DFT results

Within r2SCAN with a full core hole, an O atom (neighbours Ga at 1.84 Å (which has 4 O), Ga at 1.86 Å (4 O), In at 2.19 Å (5 O)) in melt-quenched amorphous InGaZnO4 (quench rate 3 K/ps) (defect-free, quenched sample 2, 1 eV broadening, energy scale calibrated to ZnO's measured peak) (remark: not checked against measurements; a learned potential made the glass) is found to have a peak cross-section of the O K-edge absorption (1st of 3 peaks) of 1.15 Mb, a peak cross-section of the O K-edge absorption (2nd of 3 peaks) of 0.38 Mb and a peak cross-section of the O K-edge absorption (3rd of 3 peaks) of 0.42 Mb.